Crystal & Symmetry & Functional & net magnetization [Bohr magnetons per atom] \\
\hline
anatase IrO2 & I41/amd & r2SCAN meta-GGA & 0.06 \\